DFT results

At the DFT-LDA level, Bi on the Pb site (Bi_Pb) (site 1 of 5) in Pb5S3SeTe [R3m] (1/20 substitution) (remark: doubtful: it includes the strain energy of another functional's geometry) shows a substitution energy of 0.87 eV.
According to PET-OMAD-S (machine-learned potential), As on the Se site (As_Se) (next to 3 Mo) in W3MoS4Se4 [P-6m2] (1/12 substitution) (remark: doubtful: it includes the strain energy of another functional's geometry) has a substitution energy of 1.17 eV.
According to MACE-MPA-0 (machine-learned potential), B on the Si site (B_Si) in ordered RuGe0.25Si0.75 [R3] (1/12 substitution) has a substitution energy of 1.80 eV.
At the PET-OMat-S (machine-learned potential) level, Al substituting for Si in Si4Ge3C [P-43m] (1 in 16) shows a substitution energy of -0.15 eV.
At the PET-MAD-S 1.6 (machine-learned potential) level, Cd substituting for Li in hcp Li [P63/mmc] (1 in 48) shows a substitution energy of -0.77 eV.
According to MS2, Ga on the Si site (Ga_Si) (next to 4 Si) in ordered Si0.5Ge0.5 [R3m] (1/16 substitution) (remark: doubtful: it includes the strain energy of another functional's geometry) has a substitution energy of 0.91 eV.
According to RPBE, Cd on the Ga site (Cd_Ga) in ordered Al1.5Ga0.5O3 [R3] (1/4 substitution) (remark: doubtful: it includes the strain energy of another functional's geometry) has a substitution energy of 4.32 eV.
According to r²SCAN+D3(BJ)-ATM, Hf on the Zr site (Hf_Zr) in rutile-type ZrO2 [P4_2/mnm] (1/8 substitution) has a substitution energy of -0.22 eV.
According to GGA-PBE, H on the C site (H_C) in CSi7 [R3m] (1/4 substitution) (remark: doubtful: it includes the strain energy of another functional's geometry) has a substitution energy of -1.38 eV.
At the GGA-PBEsol level, Au substituting for Cu in AlCu [P63/mmc] (1 in 18) shows a substitution energy of -0.30 eV.
At the PET-OMAD-S (machine-learned potential) level, Pb substituting for Sb (site 2 of 2) in Sb4Se3Te3 [P-1] (1 in 12) (remark: doubtful: it includes the strain energy of another functional's geometry) shows a substitution energy of -0.46 eV.
According to SCAN, substitutional B (B_C) in BC8 C (1/32 substitution) (remark: doubtful: it includes the strain energy of another functional's geometry) has a substitution energy of 1.54 eV.
At the r2SCAN meta-GGA level, N on the C site (N_C) in TiMoC2 [R-3m] (1/14 substitution) shows a substitution energy of -1.34 eV.
At the MS2 level, Pb on the Al site (Pb_Al) (next to 3 As and 1 P) in ordered AlP0.5As0.5 [R3m] (+0.5% equibiaxial strain in (0001) ∥ cubic {111}, replacing 1 in every 14) (remark: doubtful: it includes the strain energy of another functional's geometry) shows a substitution energy of 2.85 eV.
According to GGA-PBE, Si on the Ga site (Si_Ga) in InGaAsSb [Pmm2] (1/8 substitution) has a substitution energy of 1.03 eV.
According to DFT-LDA, S on the Se site (S_Se) in clausthalite (PbSe) (1/16 substitution) (remark: doubtful: it includes the strain energy of another functional's geometry) has a substitution energy of -0.13 eV.
At the GGA-PBEsol level, Sn on the Ge site (Sn_Ge) (site 1 of 3) in ordered Ge0.3Si0.7 [Cm] (1/9 substitution) shows a substitution energy of 0.41 eV.
According to PET-OMat-S (machine-learned potential), vanadium on the Si site (3-fold site) in Si2CGe [R3m] (1/14 substitution) has a substitution energy of -0.27 eV.
According to GGA-PBE, Hf on the Ta site (Hf_Ta) (site 3 of 3) in Ti3Ta3C4Si2 [P3m1] (1/12 substitution) has a substitution energy of -0.28 eV.
According to AM05, Sr on the La site (Sr_La) in LaYAl2O6 [Imm2] (1/4 substitution) (remark: doubtful: it includes the strain energy of another functional's geometry) has a substitution energy of 3.79 eV.
At the MACE-MPA-0 (machine-learned potential) level, Sn on the Ti site (Sn_Ti) (next to 3 S and 3 Se) in Ti3SeS2 [Cm] (1/18 substitution) shows a substitution energy of 3.78 eV.
At the PET-MAD-S 1.6 (machine-learned potential) level, Br on the Te site (Br_Te) (site 1 of 4) in WMo3Se4Te4 [P3m1] (1/16 substitution) (remark: doubtful: it includes the strain energy of another functional's geometry) shows a substitution energy of 0.31 eV.
According to SevenNet-0 (machine-learned potential), O on the F site (O_F) in KAuF4 [I4/mcm] (1/16 substitution) has a substitution energy of 2.62 eV.
At the GGA-PBEsol level, substitutional I (I_Te) in Te [P3_121] (1/27 substitution) (remark: doubtful: it includes the strain energy of another functional's geometry) shows a substitution energy of -0.31 eV.